Compound & System & Method & Remark & q for E_VBM ≤ EF ≤ E_CBM in a-InGaZnO4 [e] \\
\hline
substitutional Sc on an Al site near the amorphous Al2O3/amorphous InGaZnO4 interface & 0.5 Å from interface 2 in a-Al2O3, coordinated by 4 O & HSE & one site in one model; shallow levels aren't counted & 0.00 \\